germanium(IV) sulfide (I-42d); r²SCAN; mean Bader charge on germanium atoms 1.42 e; mean Bader charge on sulfur atoms -0.71 e
Ba2ErNpS6 (P2_1/c); r2SCAN+rVV10; mean Bader charge on barium atoms 1.53 e; mean Bader charge on erbium atoms 1.95 e; mean Bader charge on neptunium atoms 2.06 e; mean Bader charge on sulfur atoms -1.18 e
K2InSn2Cl7 (Imm2); r2SCAN+rVV10; mean Bader charge on potassium atoms 0.86 e; mean Bader charge on indium atoms 0.82 e; mean Bader charge on tin atoms 1.30 e; mean Bader charge on chlorine atoms -0.73 e
Ti3MoPd2 (Cmmm); r²SCAN; mean Bader charge on titanium atoms 1.32 e; mean Bader charge on molybdenum atoms -1.08 e; mean Bader charge on palladium atoms -1.43 e
Ba4Bi3CuO12 (I4/mmm); r2SCAN+U; mean Bader charge on barium atoms 1.61 e; mean Bader charge on bismuth atoms 2.47 e; mean Bader charge on copper atoms 1.19 e; mean Bader charge on oxygen atoms -1.25 e
Li4UF8 (Pnma); r2SCAN+U; mean Bader charge on lithium atoms 0.92 e; mean Bader charge on uranium atoms 2.90 e; mean Bader charge on fluorine atoms -0.82 e
LaIr2Zn2 (P4/mmm); r²SCAN; mean Bader charge on lanthanum atoms 1.65 e; mean Bader charge on iridium atoms -1.13 e; mean Bader charge on zinc atoms 0.30 e
FeCr2Ti3(PO4)6 (P1); r2SCAN+U; mean Bader charge on iron atoms 1.60 e; mean Bader charge on chromium atoms 1.60 e; mean Bader charge on titanium atoms 2.48 e; mean Bader charge on phosphorus atoms 3.90 e; mean Bader charge on oxygen atoms -1.48 e
Fr3Br2F (Cmcm); r2SCAN+rVV10; mean Bader charge on francium atoms 0.86 e; mean Bader charge on bromine atoms -0.84 e; mean Bader charge on fluorine atoms -0.90 e
Ca2AgPuO6 (C2/m); r2SCAN+U; mean Bader charge on silver atoms 0.77 e; mean Bader charge on calcium atoms 1.62 e; mean Bader charge on plutonium atoms 2.69 e; mean Bader charge on oxygen atoms -1.12 e
BaNi2Zn (R-3m); r²SCAN; mean Bader charge on barium atoms 1.13 e; mean Bader charge on nickel atoms -0.50 e; mean Bader charge on zinc atoms -0.13 e
CrFe3P4 (Pm); r²SCAN; mean Bader charge on chromium atoms 0.91 e; mean Bader charge on iron atoms 0.43 e; mean Bader charge on phosphorus atoms -0.55 e
SbAt3Cl8 (P-1); r2SCAN+rVV10; mean Bader charge on antimony atoms 2.32 e; mean Bader charge on astatine atoms 0.53 e; mean Bader charge on chlorine atoms -0.49 e
CaSc2Ni3 (P4/mmm); r²SCAN; mean Bader charge on calcium atoms 1.24 e; mean Bader charge on scandium atoms 1.46 e; mean Bader charge on nickel atoms -1.39 e
CuAg2 (I4/mmm); r²SCAN; mean Bader charge on copper atoms 0.07 e; mean Bader charge on silver atoms -0.04 e
C16H10I2O2 (C2/c); r2SCAN+rVV10; mean Bader charge on carbon atoms 0.07 e; mean Bader charge on hydrogen atoms 0.07 e; mean Bader charge on oxygen atoms -1.17 e; mean Bader charge on iodine atoms 0.21 e
C24H24Cl2CuN8O10 (P-1); r2SCAN+rVV10; mean Bader charge on copper atoms 1.19 e; mean Bader charge on carbon atoms 0.33 e; mean Bader charge on oxygen atoms -1.08 e; mean Bader charge on nitrogen atoms -1.03 e; mean Bader charge on hydrogen atoms 0.14 e; mean Bader charge on chlorine atoms 3.31 e
xanthoconite silver orthothioarsenite; r²SCAN; mean Bader charge on silver atoms 0.42 e; mean Bader charge on arsenic atoms 0.81 e; mean Bader charge on sulfur atoms -0.69 e
La2Ir2Al (Immm); r²SCAN; mean Bader charge on lanthanum atoms 1.40 e; mean Bader charge on iridium atoms -2.11 e; mean Bader charge on aluminum atoms 1.42 e
C12H12BF2N3O (P-1); r2SCAN+rVV10; mean Bader charge on carbon atoms 0.33 e; mean Bader charge on hydrogen atoms 0.07 e; mean Bader charge on boron atoms 2.45 e; mean Bader charge on oxygen atoms -1.36 e; mean Bader charge on nitrogen atoms -1.37 e; mean Bader charge on fluorine atoms -0.86 e
Zr3Rh2Ir (Cmmm); r²SCAN; mean Bader charge on zirconium atoms 1.63 e; mean Bader charge on rhodium atoms -1.48 e; mean Bader charge on iridium atoms -1.92 e
Ho2Au2In (P4/mbm); r²SCAN; mean Bader charge on holmium atoms 1.66 e; mean Bader charge on gold atoms -1.51 e; mean Bader charge on indium atoms -0.30 e
Pd6Au2B (Fm-3m); r²SCAN; mean Bader charge on palladium atoms -0.03 e; mean Bader charge on gold atoms -0.15 e; mean Bader charge on boron atoms 0.45 e
ZrGeTe4 (Cmc2_1); r2SCAN+rVV10; mean Bader charge on zirconium atoms 1.69 e; mean Bader charge on germanium atoms 0.22 e; mean Bader charge on tellurium atoms -0.48 e
Ni5Ge3 (Cmmm); r²SCAN; mean Bader charge on nickel atoms -0.08 e; mean Bader charge on germanium atoms 0.14 e
Ba3Y2O6 (I4/mmm); r²SCAN; mean Bader charge on barium atoms 1.53 e; mean Bader charge on yttrium atoms 2.10 e; mean Bader charge on oxygen atoms -1.46 e
C22H32CdN12O10 (P-1); r2SCAN+rVV10; mean Bader charge on cadmium atoms 1.45 e; mean Bader charge on carbon atoms 0.59 e; mean Bader charge on oxygen atoms -1.26 e; mean Bader charge on nitrogen atoms -0.92 e; mean Bader charge on hydrogen atoms 0.29 e
C28H26FeN4O18 (P-1); r2SCAN+rVV10; mean Bader charge on nitrogen atoms -1.38 e; mean Bader charge on hydrogen atoms 0.33 e; mean Bader charge on iron atoms 1.80 e; mean Bader charge on carbon atoms 0.64 e; mean Bader charge on oxygen atoms -1.26 e
La2ZnHfO6 (R-3); r²SCAN; mean Bader charge on lanthanum atoms 2.14 e; mean Bader charge on zinc atoms 1.37 e; mean Bader charge on hafnium atoms 2.62 e; mean Bader charge on oxygen atoms -1.38 e
Y3GeTe2 (C2/c); r2SCAN+rVV10; mean Bader charge on yttrium atoms 1.70 e; mean Bader charge on germanium atoms -2.16 e; mean Bader charge on tellurium atoms -1.47 e
BiZnF5 (P21/c); r²SCAN; mean Bader charge on bismuth atoms 2.26 e; mean Bader charge on zinc atoms 1.53 e; mean Bader charge on fluorine atoms -0.76 e
PdCu3Au7 (P3m1); r²SCAN; mean Bader charge on palladium atoms -0.06 e; mean Bader charge on copper atoms 0.34 e; mean Bader charge on gold atoms -0.14 e